Within r²SCAN, Fe3VScLu [Cmc21] is found to have a formation energy of -0.10 eV per atom.
Within r²SCAN+rVV10, KSbO2 [C2/c] is found to have a formation energy of -1.70 eV per atom.
Within r²SCAN, Fe5CuN4 [Pmm2] is found to have a formation energy of -0.07 eV per atom.
Within r²SCAN, RuNi2Mg5O8 [I4/mmm] is found to have a formation energy of -2.17 eV per atom.
Within r²SCAN, CoYSi2 [R-3m] is found to have a formation energy of -0.74 eV per atom.
InScSr3Sb4 [Pnnm] was studied in HSE, where its formation energy equals -0.99 eV per atom.
Ag2InSbO6 [P-1] was studied in r²SCAN+rVV10, where its formation energy equals -1.12 eV per atom.
LiBeP [P63mc] was studied in r²SCAN, where its formation energy equals -0.62 eV per atom.